Q: What does r2SCAN+rVV10 give for orthorhombic BiAu2Ba2 (space group Immm)?
A: The plasma frequency is 3.81 eV, the rms Fermi velocity is 7.04 ×10⁵ m/s, the resistivity times mean free path is 26.0 ×10⁻¹⁶ Ω m², the lowest plasma frequency is 2.00 eV, the highest plasma frequency is 4.88 eV and the resistivity times mean free path along best axis is 17.9 ×10⁻¹⁶ Ω m².

Q: What does DFT-r2SCAN give for monoclinic NpCu2Li2Se4 (space group C2/m)?
A: The nearest neighbours (Cu–Se) is 2.43 Å, the nearest neighbours (Li–Se) is 2.68 Å and the nearest neighbours (Np–Se) is 2.82 Å.

Q: What does DFT-r2SCAN give for monoclinic MnCu2Na2S4 (space group C2/m)?
A: The resistivity times mean free path along worst axis is 384 ×10⁻¹⁶ Ω m².

Task: estimate the DFT-r2SCAN result for monoclinic ZrPbO3 (space group P2_1/c).
Answer: field gradient Vzz (Pb) -35.8 ×10²¹ V/m², field gradient's asymmetry (Pb) 0.02, field gradient Vzz (Zr) 5.43 ×10²¹ V/m², field gradient's asymmetry (Zr) 0.99, quadrupole coupling size (Zr) 23.1 MHz and highest NQR line (Zr) 6.12 MHz

Q: What does DFT-r2SCAN give for monoclinic AgRhCa4 (space group C2/c)?
A: The field gradient Vzz (Rh) is -10.3 ×10²¹ V/m², the field gradient's asymmetry (Rh) is 0.22, the field gradient Vzz (Ag) is 3.55 ×10²¹ V/m² and the field gradient's asymmetry (Ag) is 0.56.

Task: estimate the DFT-r2SCAN result for tetragonal InZnSc6 (space group P4/mmm).
Answer: mean Bader charge (Zn) -2.34 e and mean Bader charge (In) -2.43 e

Task: estimate the DFT-r2SCAN result for inverse spinel FeNi2S4 (space group Imma).
Answer: states at the Fermi level 0.37 per eV per atom

Task: estimate the DFT-r2SCAN result for trigonal Al2Ti6N (space group P-3m1).
Answer: mean Bader charge (Ti) 0.78 e, mean Bader charge (Al) -1.35 e and mean Bader charge (N) -1.93 e

Q: What does DFT-r2SCAN give for monoclinic AuY6Se3S2 (space group C2/m)?
A: The mean Bader charge (Y) is 1.76 e, the mean Bader charge (Au) is -2.47 e, the mean Bader charge (Se) is -1.57 e and the mean Bader charge (S) is -1.67 e.

Task: estimate the DFT-r2SCAN result for SrNi3Zn9 (space group C2/m).
Answer: formation energy -0.2 eV/atom

Task: estimate the DFT-r2SCAN result for tetragonal AgPd6Ti (space group P4/mmm).
Answer: volume 15 Å³/atom

Q: What does DFT-r2SCAN give for orthorhombic Cu2PtPd3 (space group Cmmm)?
A: The interband ε2 (0.5 eV) is 94, the interband ε2 (0.75 eV) is 80, the interband ε2 (1 eV) is 50, the interband ε2 (1.25 eV) is 38, the interband ε2 (1.5 eV) is 29 and the interband ε2 (2 eV) is 18.

Q: What does DFT-r2SCAN give for tetragonal SnZnMg5 (space group P4/mmm)?
A: The absorption of a small sphere in water (400 to 700 nm) is 7.7 μm²/μm³ and the absorption of a small sphere in water (700 to 1350 nm) is 3.6 μm²/μm³.

Task: estimate the DFT-r2SCAN result for orthorhombic ZnAg2Ca3 (space group Cmmm).
Answer: mean Bader basin volume (Ca) 15.2 Å³, mean Bader basin volume (Ag) 35.0 Å³ and mean Bader basin volume (Zn) 33.1 Å³

Q: What does DFT-r2SCAN give for tetragonal GaZnFeMn (space group I-4m2)?
A: The colour CIELAB (L*) is 77, the colour CIELAB (a*) is 0.00, the colour CIELAB (b*) is 1 and the colour CIELAB (C*) is 1.

Task: estimate the r2SCAN+rVV10 result for Y5TeSe5 (space group C2/m).
Answer: states at Fermi level with spin-orbit coupling 0.34 per eV per atom